DFT results

Crystal, Symmetry, Method, Remark, ΔE_mix vs. Pm In3GaN4 and Pm Al3GaN4 [meV atom⁻¹]
Al3Ga2In3N8, Cm, DFT (r2SCAN), doubtful: it includes the strain energy of another functional's geometry, 58.16